First-principles data

r2SCAN meta-GGA predicts that K<sub>2</sub>HfO<sub>3</sub> (potassium hafnium oxide) [C2/m, #12] has a net magnetic moment of 0.00 μB/atom. r2SCAN meta-GGA gives CuMg<sub>2</sub>Mn<sub>3</sub>O<sub>8</sub> (copper magnesium manganese oxide) [C2/m, #12] a net magnetic moment of 0.00 μB/atom. DFT (PBE) gives BaYbSn intermetallic [Pnma, #62] a net magnetic moment of 0.00 μB/atom. r2SCAN meta-GGA gives tetragonal HoRu₂Si₂ [I4/mmm] (remark: 4f moments left out) a net magnetic moment of 0.00 μB/atom. r2SCAN meta-GGA predicts that Mg<sub>3</sub>Pd<sub>2</sub>Bi intermetallic [P4/mmm, #123] has a net magnetic moment of 0.00 μB/atom. vdW-DF3-opt2 predicts that ordered P<sub>2</sub>Se<sub>2.5</sub>S<sub>0.5</sub> [Cm, #8] has a net magnetic moment of 0.00 μB/atom. DFT (PBE) predicts that Rb<sub>4</sub>ZrS<sub>4</sub> (rubidium zirconium sulfide) [P-42<sub>1</sub>c, #114] has a net magnetic moment of 0.00 μB/atom. r2SCAN meta-GGA gives LiAgFe<sub>4</sub>O<sub>8</sub> (lithium silver iron oxide) [R3m, #160] a net magnetic moment of 0.86 μB/atom. r²SCAN+rVV10 gives LiGeI<sub>3</sub> [P3m1, #156] a net magnetic moment of 0.00 μB/atom. r²SCAN+rVV10 predicts that TaMoTe<sub>2</sub>Se<sub>2</sub> [P-6m2, #187] has a net magnetic moment of 0.12 μB/atom. DFT (PBE) gives Au<sub>2</sub>CrO<sub>4</sub> (gold chromium oxide) [I4<sub>1</sub>/a, #88] a net magnetic moment of 0.00 μB/atom. r²SCAN+D4 predicts that Li3MoBr6 [P31m] has a net magnetic moment of 0.00 μB/atom. r2SCAN meta-GGA gives NaLiTcO<sub>4</sub> (sodium lithium technetium oxide) [Imma, #74] a net magnetic moment of 0.14 μB/atom. DFT (PBE) predicts that NaReSiN<sub>4</sub> [I-4, #82] has a net magnetic moment of 0.00 μB/atom. DFT (PBE) predicts that Y2PtTe2 [P-3m1] has a net magnetic moment of 0.00 μB/atom. r²SCAN+U+rVV10 gives MnBr<sub>2</sub>·2H<sub>2</sub>O [C2/m, #12] a net magnetic moment of 0.00 μB/atom. r²SCAN+U gives Fe<sub>2</sub>GaMoO<sub>6</sub> (iron gallium molybdenum oxide) [R3, #146] a net magnetic moment of 0.30 μB/atom. r²SCAN+U predicts that CrMoO<sub>3</sub> (chromium molybdenum oxide) [R-3, #148] has a net magnetic moment of 0.00 μB/atom. DFT (PBE) gives Ta3ReOs4B2 [P4/mbm] a net magnetic moment of 0.00 μB/atom. r²SCAN+rVV10 gives LiMgAlAs<sub>2</sub> (lithium magnesium aluminum arsenide) [P-4m2, #115] a net magnetic moment of 0.00 μB/atom. r²SCAN+rVV10 gives K<sub>2</sub>NiAs<sub>2</sub> (potassium nickel arsenide) [Cmcm, #63] (remark: the magnetic order is undecided) a net magnetic moment of 0.09 μB/atom. optB86b-vdW predicts that RbSbSe<sub>3</sub> [P-1, #2] has a net magnetic moment of 0.00 μB/atom. r2SCAN meta-GGA gives Cd3V2O8 [P-1] a net magnetic moment of 0.00 μB/atom. r2SCAN meta-GGA gives TaOs intermetallic [P4/mmm, #123] a net magnetic moment of 0.00 μB/atom.